Simulation summary

monoclinic ZrO2 (space group P21/c), Nb on Zr's site, charge -1, spin 1, about C1 symmetry, nucleus: Nb with 7 O at 2.11 to 2.28 Å, part of the defect and with the most spin | HSE06 (remark: transition-metal guests' couplings missed their lab check; much of the isotropic part may be the PAW potential's error; the PAW potential put a test molecule's isotropic part far off; the orbital term is left out, and may be large) | ⁹³Nb isotropic hyperfine coupling constant: -252 MHz